LAK on r2SCAN geometries predicts that an O atom (bonded to 1 In, 1 Ga and 2 Zn; 2.94 Å from the defect) at interstitial H (charge -1; as a hydroxyl; nearest metals Zn at 2.6 Å, Zn at 2.7 Å, In at 2.7 Å, Ga at 3.1 Å and Ga at 3.3 Å) in amorphous InGaZnO4 (remark: such values missed their lab check; a learned potential made the glass; metals trap two of the electrons, and in HSE06 such forms are almost never as stable as charge +1; includes a lasting rearrangement of the glass) has a C_Q (e²qQ/h) of ¹⁷O of 1.99 MHz.